| Compound | Case | Method | Remark | Result |
|---|---|---|---|---|
| Sc4C3(110) contacted by ScPt3(110) | - | r²SCAN+rVV10 with HSE06 band edges | this method failed a lab check: a barrier's change between two metals on one substrate | Schottky barrier to the conduction band 1.19 eV; Schottky barrier to the valence band -0.22 eV |
| O-terminated diamond(111)/YGa interface | - | r²SCAN with HSE06 band edges | this method failed its lab check | Schottky barrier to the conduction band 3.94 eV; Schottky barrier to the valence band 1.36 eV |
| PdSn on InAlP2(110) | - | r²SCAN with HSE06 band edges | this method failed its lab check | Schottky barrier to the conduction band 1.19 eV; Schottky barrier to the valence band 1.05 eV |
| fcc cobalt(100)/Ba2OTe(001) | - | r²SCAN+rVV10 | this method failed a lab check: work of separation | interfacial work of separation 0.83 J m-2 |
| a-Al2O3 with a crystalline Re3Mo metal gate, with 7 interfacial O atoms per nm² | - | r2SCAN | a learned potential made the glass; this method failed its lab check | EWF 5.275 eV |
| Si(001)/TiSi(101) heterointerface with P atoms occupying Si sites | 1.69×10¹⁴ atoms/cm² | r2SCAN | an idealized interface; this method failed its lab check | energy on the substitutional site in the interior of Si relative to the main interface site 0.95 eV; energy change on moving the dopant from the main interface site to the Si lattice site in the seventh atomic layer on the Si side 0.85 eV; energy for Si-site substitution in the third atomic layer of Si with respect to the main interfacial site 0.54 eV; substitutional impurity energy in the second atomic plane of silicon, referenced to the principal interface site 0.19 eV; E(Si site, 1st atomic layer of Si) − E(main interface site) 0.52 eV; site energy w.r.t. the main interface site (substituting for Si, 1st TiSi atomic layer) 0.07 eV |
| SrGeTeO6(0001) contacted by cadmium(0001) | - | r²SCAN+rVV10 with HSE06 band edges | this method failed a lab check: a barrier's change between two metals on one substrate | Schottky barrier to the conduction band 0.78 eV; Schottky barrier to the valence band 4.47 eV |
| Ga on AlGaN2(10-10) | - | r2SCAN | - | interfacial energy per unit area (γ_int) 1.31 J m-2 |